DFT results

Crystal & Space group & System & Functional & Result \\
\hline
Ga$_{2}$Co$_{2}$Yb & I4/mmm & -1% biaxial strain in the (001) plane & r²SCAN & atomic volume 15.7 Å3/atom \\
sulvanite-type TaCu$_{3}$S$_{4}$ & P$\bar{4}$3m & - & MVS & hole eff. mass (directional harmonic avg.) 0.838 m_e \\
Ga$_{5}$CoU & P4/mmm & - & HSE & net magnetic moment μ 0.00 Bohr magnetons per atom \\
Mo$_{3}$S$_{4}$Te$_{2}$ & P3m1 & - & PET-OMat-S+D3(BJ) (machine-learned potential) & atomic volume 20.0 Å3/atom \\
C12H8N2Te4 & P-1 & - & rVV10 & atomic volume 13.2 Å3/atom \\
ordered PbZnS$_{1.5}$Te$_{0.5}$ & R3m & - & HSE & calculated lowest direct bandgap 1.365 eV \\
ordered Al$_{0.625}$Ga$_{0.375}$N & C222 & -1.5% uniaxial strain along [100] & GGA-PBEsol & elastic strain energy 3.116 meV/atom; uniaxial stress σ (positive in tension) -7.609 GPa \\
CuAgPtCo & Pmm2 & - & HSE12s & net magnetic moment μ 0.70 Bohr magnetons per atom \\